DFT results

At the DFT-LDA level, Nb2SSeTe2 (P3m1) (P3m1 order with 4% unlike pairs) (remark: doubtful: it includes the strain energy of another functional's geometry) shows an energy relative to the P3m1 ordering with 8% unlike pairs of 13.13 meV per atom.